Calculated properties

Crystal, Symmetry, Case, Theory, Remark, Result
VIn7Se20(010) slab, P1, -, r2SCAN+rVV10, -, surface formation energy 0.17 J m-2
In4CdAs4Se, Pmn2_1, -, r²SCAN, -, total magnetic moment per atom 0.00 μ_B/atom
DySbTe2Se, R3m, -, r2SCAN+rVV10, 4f moments left out, total magnetic moment per atom 0.00 μ_B/atom
Mo4VGe3(110) slab, I4/mcm, -, r²SCAN, -, r2SCAN energy change on adsorption of NH3 without dissociation -1.42 eV
Sr4Ti3O10, I4/mmm, interstitial Na, "the study of a defect (r2SCAN, against HSE06's band edges)", -, "mid-gap defect formation energy in the most favourable chemical-potential limit 0.38 eV; formation energy of the interstitial with the Fermi level at midgap, referenced to the pure element 0.38 eV"
GdLi3Sb2, P-3m1, -, r²SCAN, -, atomic volume 21.6 A^3/atom
CuNa2As, Cmcm, -, PBEsol, -, atomic volume 20.5 A^3/atom
Rh3YP2(201) slab, C2/m, -, r²SCAN, -, surface formation energy 1.67 J m-2
HfBa6O8, Fm-3m, -, r²SCAN, -, r2SCAN high-frequency relative permittivity 3.65
V5CsSe8, C2/m, -, r2SCAN+rVV10, -, ΔE_f -1.08 eV per atom
TiTa5C6, C2/m, -, r²SCAN, -, ρ 12.94 g cm⁻³; energy above the convex hull of competing phases 0 meV/atom; cohesive energy per atom 8.29 eV per atom; D(E_F) 0.31 per eV per atom
BaSrCaIn6O12, P-6, (0001) surface, r²SCAN, -, surface formation energy 1.53 J m-2
Ru2NbAl, Fm-3m, -, r2SCAN+rVV10, -, ΔE_f -0.74 eV per atom
WCr2, I4/mmm, -, r²SCAN, -, ρ 11.85 g cm⁻³; energy above the convex hull of competing phases 183 meV/atom; cohesive energy per atom 4.80 eV per atom; D(E_F) 0.25 per eV per atom
Sr3Ga8Sn(SeO3)16, P1, -, HSE06, -, ΔE_f -1.31 eV per atom
ZnBeS2, R3m, Ge on S's site, "r2SCAN, against HSE06's band edges", -, "position of the defect's donor level below E_CBM 2.91 eV; acceptor ionisation energy (E_A − E_V) 1.98 eV; deepest defect transition level, from the nearer of the VBM and CBM 1.91 eV"
SbN, Pnma, no spin, r2SCAN+rVV10, -, ρ 5.96 g cm⁻³; cohesive energy per atom 3.49 eV per atom
PdGeS3, C2/m, -, r²SCAN, -, r2SCAN high-frequency relative permittivity 7.20
Ag19Cu21, P1, -, r²SCAN, -, total magnetic moment per atom 0.00 μ_B/atom
CeAgP4O12, P21/c, -, r2SCAN+U, -, ΔE_f -2.55 eV per atom
FeSiAsO6, P-31c, -, HSE06, -, calculated E_g^dir 3.54 eV; ρ 5.15 g cm⁻³; energy above the convex hull of competing phases 92 meV/atom
ScPt2Si, Cmcm, (130) surface, r2SCAN+rVV10, -, surface formation energy 1.86 J m-2
Ho5SiS4(001) slab, I4/m, -, RPBE, -, ΔE_ads of undissociated N2 at the RPBE level -0.23 eV
In5Pt3Y2, Cmc2_1, -, r²SCAN, -, bulk modulus B 103 GPa